Q: What does PBEsol on HSE06 geometries give for a complex of a H interstitial defect and a substitutional Ag impurity in diamond cubic Si [#227] (charge +1, spin 1/2, about C1 symmetry, nucleus: Ag with 1 H at 1.77 Å and 4 Si at 2.40 to 2.77 Å, part of the defect, 2.52 Å from the atom with the most spin)?
A: The site spin magnetisation (Voronoi-cell integration) is 0.108 electrons.